First-principles data

At the ωB97M-V/SMD//B3LYP-D4 with 12 explicit outer waters level, the aqueous half-reaction [WOCl(OH)3(H2O)]⁻ + e⁻ ⇌ [WCl(OH)5]²⁻ (remark: the method's mean absolute error on like measurements is 0.19 V) shows a standard reduction potential vs SHE of -1.37 V.
At the LC-ωPBE-D3(BJ)/SMD//B3LYP-D4 with no outer waters and a literature proton hydration energy level, the aqueous half-reaction [VO2F(OH)]⁻ + H2O + e⁻ ⇌ [VOF(OH)3]²⁻ (remark: the same calculation in ωB97M-V/SMD missed its lab check; the method's mean absolute error on like measurements is 0.44 V) shows a standard reduction potential vs SHE of -0.45 V.
According to ωB97M-V/SMD//B3LYP-D4 with no outer waters, the aqueous reduction [VOF(OH)(H2O)3] + H⁺ + e⁻ → [VF(OH)2(H2O)3] (remark: this method missed its lab check; the method's mean absolute error on like measurements is 0.49 V) has a standard reduction potential vs SHE of 0.55 V.
At the ωB97M-V/SMD//B3LYP-D4 with 12 explicit outer waters level, the aqueous half-reaction [Cu(C6H12NO4)(H2O)2]⁺ + e⁻ → [Cu(C6H12NO4)(H2O)] + H2O (ligand, in any protonation state: bicinate) (remark: the method's mean absolute error on like measurements is 0.19 V) shows a standard reduction potential vs SHE of -0.28 V.
According to PBE0-D3(BJ)/SMD//B3LYP-D4 with 12 explicit outer waters, [TiOCl2(H2O)3](aq) + e⁻ ⇌ [TiCl2(OH)2(H2O)2]⁻(aq) (remark: the method's mean absolute error on like measurements is 0.19 V) has a standard reduction potential vs SHE of -0.36 V.
According to LC-ωPBE-D3(BJ)/SMD//B3LYP-D4 with no outer waters, the reduction [Sn(C2O4)(OH)3(H2O)]⁻ + 2 H⁺ + 2 e⁻ → [Sn(C2O4)(OH)]⁻ + 3 H2O in aqueous solution (ligand, in any protonation state: oxalate) (remark: the same calculation in ωB97M-V/SMD missed its lab check; the method's mean absolute error on like measurements is 0.44 V) has a standard reduction potential vs SHE of 0.22 V.
According to ωB97M-V/C-PCM//B3LYP-D4 with no outer waters and a literature proton hydration energy, the [TiF2(OH)2(H2O)2]/[TiF2(OH)2(H2O)2]⁻ couple in aqueous solution (remark: the same calculation in ωB97M-V/SMD missed its lab check) has a standard reduction potential vs SHE of -0.88 V.
According to PBE0-D3(BJ)/SMD//B3LYP-D4 with no outer waters and a literature proton hydration energy, the [Ce(C10H12N2O8)(H2O)2]/[Ce(C10H12N2O8)(H2O)2]⁻ couple in aqueous solution (ligand, in any protonation state: ethylenediaminetetraacetate) (remark: the same calculation in ωB97M-V/SMD missed its lab check; the method's mean absolute error on like measurements is 0.38 V) has a standard reduction potential vs SHE of 0.95 V.
According to ωB97M-V/SMD//B3LYP-D4 with no outer waters, the aqueous half-reaction [GeCl2(OH)2(H2O)] + 2 H⁺ + 2 e⁻ ⇌ [GeCl2(H2O)] + 2 H2O (remark: this method missed its lab check; the method's mean absolute error on like measurements is 0.49 V) has a standard reduction potential vs SHE of 0.03 V.
According to ωB97M-V/SMD//B3LYP-D4 with 12 explicit outer waters, the aqueous redox couple [WO2F3(OH)]²⁻/[WO2F3(OH)]³⁻, written as [WO2F3(OH)]²⁻ + e⁻ ⇌ [WO2F3(OH)]³⁻ (remark: the method's mean absolute error on like measurements is 0.19 V) has a standard reduction potential vs SHE of -1.24 V.
At the ωB97M-V/SMD//B3LYP-D4 with 12 explicit outer waters plus a DLPNO-CCSD(T) correction found without them level, aqueous [PtCl2(OH)4]²⁻ + 2 H⁺ + 2 e⁻ → [PtCl2(OH)2]²⁻ + 2 H2O (remark: the method's mean absolute error on like measurements is 0.08 V) shows a standard reduction potential vs SHE of 0.97 V.
At the LC-ωPBE-D3(BJ)/SMD//B3LYP-D4 with no outer waters and a literature proton hydration energy level, the monoanion/dianion couple of [TiF3(OH)2] in water (remark: the same calculation in ωB97M-V/SMD missed its lab check; the method's mean absolute error on like measurements is 0.44 V) shows a standard reduction potential vs SHE of -1.30 V.
According to LC-ωPBE-D3(BJ)/SMD//B3LYP-D4 with no outer waters and a literature proton hydration energy, the aqueous half-reaction [VOF(OH)2] + H2O + e⁻ ⇌ [VOF(OH)2(H2O)]⁻ (remark: the same calculation in ωB97M-V/SMD missed its lab check; the method's mean absolute error on like measurements is 0.44 V) has a standard reduction potential vs SHE of 0.33 V.
At the r2SCAN-D4/SMD//B3LYP-D4 with 12 explicit outer waters level, the aqueous reduction [Cu(CH5N)(H2O)5]²⁺ + e⁻ → [Cu(CH5N)(H2O)3]⁺ + 2 H2O (ligand, in any protonation state: methylamine) (remark: the method's mean absolute error on like measurements is 0.30 V) shows a standard reduction potential vs SHE of 0.01 V.
At the LC-ωPBE-D3(BJ)/SMD//B3LYP-D4 with no outer waters level, the reduction [Sn(HPO4)(OH)3(H2O)2]⁻ + 2 H⁺ + 2 e⁻ → [Sn(HPO4)(OH)(H2O)]⁻ + 3 H2O in aqueous solution (ligand, in any protonation state: phosphate) (remark: the same calculation in ωB97M-V/SMD missed its lab check; the method's mean absolute error on like measurements is 0.44 V) shows a standard reduction potential vs SHE of 0.24 V.
At the PBE0-D3(BJ)/SMD//B3LYP-D4 with no outer waters and a literature proton hydration energy level, the aqueous half-reaction [VO2F2]⁻ + H2O + e⁻ ⇌ [VOF2(OH)2]²⁻ (remark: the same calculation in ωB97M-V/SMD missed its lab check; the method's mean absolute error on like measurements is 0.38 V) shows a standard reduction potential vs SHE of -0.34 V.
According to PBE0-D3(BJ)/SMD//B3LYP-D4 with 12 explicit outer waters, the aqueous half-reaction [Cu(NH3)3(H2O)3]³⁺ + e⁻ ⇌ [Cu(NH3)3(H2O)2]²⁺ + H2O (remark: the method's mean absolute error on like measurements is 0.19 V) has a standard reduction potential vs SHE of 2.37 V.
At the r2SCAN-D4/SMD//B3LYP-D4 with 12 explicit outer waters level, the reduction [Sn(C6H5O7)(OH)2(H2O)]⁻ + 2 H⁺ + 2 e⁻ → [Sn(C6H5O7)(H2O)]⁻ + 2 H2O in aqueous solution (ligand, in any protonation state: citrate) (remark: the method's mean absolute error on like measurements is 0.30 V) shows a standard reduction potential vs SHE of -0.03 V.
At the ωB97M-V/SMD//B3LYP-D4 with 12 explicit outer waters level, the aqueous half-reaction [Ce(C2O4)(H2O)6]²⁺ + H2O + e⁻ ⇌ [Ce(C2O4)(H2O)7]⁺ (ligand, in any protonation state: oxalate) (remark: the method's mean absolute error on like measurements is 0.19 V) shows a standard reduction potential vs SHE of 1.78 V.
At the r2SCAN-D4/SMD//B3LYP-D4 with no outer waters level, the aqueous half-reaction [TeOF3(OH)2]⁻ + 2 H⁺ + 2 e⁻ ⇌ [TeF3(OH)2]⁻ + H2O (remark: the same calculation in ωB97M-V/SMD missed its lab check; the method's mean absolute error on like measurements is 0.26 V) shows a standard reduction potential vs SHE of 1.04 V.
According to r2SCAN-D4/SMD//B3LYP-D4 with 12 explicit outer waters, the aqueous half-reaction [CeF2(H2O)6]²⁺ + e⁻ ⇌ [CeF2(H2O)6]⁺ (remark: the method's mean absolute error on like measurements is 0.30 V; Ce's f orbital was held fixed, which can move it by several kJ/mol) has a standard reduction potential vs SHE of 0.76 V.
According to ωB97M-V/SMD//B3LYP-D4 with 12 explicit outer waters, the aqueous redox pair [Cu(C7H4O3)(H2O)4] / [Cu(C7H5O3)(OH)]⁻ + 3 H2O (ligand, in any protonation state: salicylate) (remark: the method's mean absolute error on like measurements is 0.19 V) has a standard reduction potential vs SHE of -0.29 V.
At the r2SCAN-D4/SMD//B3LYP-D4 with no outer waters and a literature proton hydration energy level, the [Ru(C2H6O7P2)(H2O)4]⁺(aq)/[Ru(C2H6O7P2)(H2O)4](aq) half-cell (ligand, in any protonation state: 1-hydroxyethane-1,1-diphosphonate) (remark: the same calculation in ωB97M-V/SMD missed its lab check; the method's mean absolute error on like measurements is 0.26 V) shows a standard reduction potential vs SHE of -0.17 V.
According to ωB97M-V/SMD//B3LYP-D4 with no outer waters, the aqueous half-reaction [WOF(OH)3]⁻ + H2O + H⁺ + e⁻ → [WF(OH)4(H2O)]⁻ (remark: this method missed its lab check; the method's mean absolute error on like measurements is 0.49 V) has a standard reduction potential vs SHE of -1.18 V.